| Compound | Symmetry | Theory | Remark | Computed band gap [eV] | measured |
|---|---|---|---|---|---|
| C21H30AgF6Sb | R3 | HSE06 | - | 4.63 | - |
| C17H13BrN4O2S | P-1, triclinic | HSE06 | - | 3.46 | - |
| Sr2AgAs | Fm-3m, cubic | HSE06 | - | 0.25 | - |
| Ti2RhAl | I4/mmm, tetragonal | r²SCAN | - | 0.00 | - |
| Al3Pu(BO3)4 | C2, monoclinic | HSE06 | - | 3.68 | - |
| stannite-type Cu2ZnSnS4 | - | HSE06 | - | 1.16 | - |
| Sr2ZrIr4Ge3 | P-4m2, tetragonal | r²SCAN | - | 0.00 | - |
| Ba2MoN3 | P-1, triclinic | HSE06 | - | 1.34 | - |
| La4RuAg2 | C2/m, monoclinic | r²SCAN | - | 0.00 | - |
| tetragonal TlInTe2 | - | HSE06 | - | 0.94 | band gap = 0.86 eV (indirect) |
| BiZn2SbO6 | R3, rhombohedral | r²SCAN | - | 2.79 | - |
| NiPTe | Pmn21, orthorhombic | HSE06 | - | 0.00 | - |
| Re6P13 | R-3, rhombohedral | HSE06 | - | 0.00 | - |
| MgPtAl3 | P21/m, monoclinic | r²SCAN | - | 0.00 | - |
| BaMgO2 | Cmcm, orthorhombic | r²SCAN | - | 3.74 | - |
| RbCeZn2Br8 | R-3, rhombohedral | HSE06 | - | 4.16 | - |
| TlPaOBr4 | C2/m, monoclinic | HSE06 | - | 3.31 | - |
| Y8GaGe3Se4 | R-3m, rhombohedral | r2SCAN+rVV10 | - | 0.00 | - |
| NaLiThS3 | P21/m, monoclinic | HSE06 | - | 3.28 | - |
| Tb5Tl3 | P63/mcm, hexagonal | r²SCAN | 4f levels left out | 0.00 | - |
| Ba3CuU2S9 | Cm | r2SCAN+rVV10 | - | 0.30 | - |
| BiCdSe2Br | C2/m, monoclinic | HSE06 | - | 2.02 | - |
| LuCoO2 | R-3m | HSE06 | - | 1.96 | - |
| Sc5In2Si2 | Cmce, orthorhombic | r²SCAN | - | 0.00 | - |